Computed values

With DFT-r2SCAN, we obtain for an In atom (bonded to 5 O; 3.14 Å from the defect) at interstitial H (charge +1; as a hydroxyl; nearest metals In at 2.6 Å, In at 2.6 Å, In at 2.9 Å, Ga at 3.1 Å and In at 3.1 Å) in low-density non-crystalline InGaZnO4 (mass density 5.24 g/cm³) (remark: such values missed their lab check, which had only other elements; a learned potential made the glass) a ¹¹⁵In NMR quadrupolar coupling parameter C_Q of 222 MHz and an electric-field-gradient (EFG) asymmetry η of 0.88.

With HSE06 on r2SCAN geometries, we obtain for an In atom (bonded to 6 O; 2.96 Å from the defect) at interstitial H (charge -1; as H on metal; nearest metals Ga at 1.5 Å, In at 3.0 Å, In at 3.0 Å, Ga at 3.1 Å and Ga at 3.2 Å) in amorphous indium-gallium oxide (1:2 In:Ga) (remark: such values missed their lab check, which had only other elements; a learned potential made the glass; usually not the lowest form at this charge) a ¹¹⁵In NMR quadrupolar coupling parameter C_Q of 214 MHz.